Calculations on CrI2 (chromium diiodide) [P21, #4] (uniaxial ε_[100] = -3%, ε⊥ = 0) with SevenNet-l3i5+D3(BJ) (machine-learned potential) yield an elastic strain energy of 5.632 meV atom⁻¹ and an axial stress under uniaxial loading (tensile positive) of -2.034 GPa.